DFT results

[optB88-vdW//rev-vdW-DF2] elementary step CH3OH(ad) → CH3O(ad) + H(ad) on acac-modified Rh(211) (ligand density 1.7 nm⁻²), 1.78 nm² cell, acac: acetylacetonate (remark: not checked against measurements): ΔEr (each adsorbed species calculated separately) = -0.28 eV
[r²SCAN+rVV10] silicon (100) surface in the 2×1 reconstruction with one hydrogen atom at each end of every dimer, etch step (*Si)2(*SiH)SiH + F2(g) → (*Si)(*SiH)SiHF + *SiF (F2 breaking the Si-Si back bond; doped with As; As in place of a subsurface Si, two bonds from the site), 1.18 nm² cell (remark: not checked against measurements; a state is metallic, and so sensitive to the k-mesh; for very heavy doping, and the dopant's effect is uncertain by about 0.1 eV): product energy relative to the separated reactants = -6.84 eV
[r²SCAN+rVV10//rev-vdW-DF2] *HCOOH → *COOH + *H on N(CH3)2*-precovered Mo(110), 2.7 N(CH3)2* nm⁻², 1.12 nm² cell (remark: not checked against measurements): ΔEr (each adsorbed species calculated separately) = -0.74 eV
[PBE0-D3(BJ) on r²SCAN+rVV10 geometries] vitreous Hf2Si2O5N2, reaction Si-O + HBr → Si-Br + H-O of one molecule with one Si-O bond, at one 1.61 Å bond picked for a low transition state, with the attacked Si bonded to 3 O and 1 N, and the leaving O to 2 Si at an angle of 176° to the bond (remark: the same calculation in r2SCAN+rVV10 missed its lab check on reaction energies; a learned potential made the glass; other bonds change too; the search is unsure in glasses with a metal; the attacked bond doesn't fully break): energy of reaction from the separated gas molecule and glass, negative when energetically favored = 0.84 eV
[rev-vdW-DF2] *CH3OH → *CH3O + *H on C2H5*-precovered Ru(10-15), 5.9 C2H5* nm⁻², 1.35 nm² cell (remark: not checked against measurements; the layer rearranges into a higher form than its reference, and a lower one may exist; the layer rearranges into a lower form than its reference; the layer has a lower arrangement that the search missed; the search may have missed a lower arrangement of the layer): ΔEr (each adsorbed species calculated separately) = -0.35 eV
[r²SCAN+rVV10//rev-vdW-DF2] Ru(CO)2(ads) → Ru(CO)(ads) + CO(ads) on mixed-terminated (Al/Ru) RuAl(110) (remark: this method puts whole depositions too far uphill; the slab's lower magnetic state isn't used): ΔEr (each adsorbed species calculated separately) = 0.47 eV
[r²SCAN+rVV10] amorphous Al2O3 with 7.2 F per nm², etch step *AlF2 + *O + HF(g) + HF(g) → *AlF2-F + *O-H + HF(g) (HF splitting its H-F bond over AlF2 and O, with a second HF as the proton's relay), at a site with one Al that starts bonded to F at 1.65, F at 1.72, O at 1.79 and O at 1.82 Å, 1.11 nm² cell (remark: not checked against measurements; one patch of a glass that a learned potential made; one site of one small amorphous model; other bonds change too; the surface is metastable, as it has a lower form): E(separated products) − E(separated reactants) at the best site found = -2.09 eV
[rev-vdW-DF2] *HCOOH → *HCOO + *H on CO*-precovered Ir(111), 3.9 CO* nm⁻², 1.03 nm² cell (remark: not checked against measurements): ΔEr (each adsorbed species calculated separately) = -0.43 eV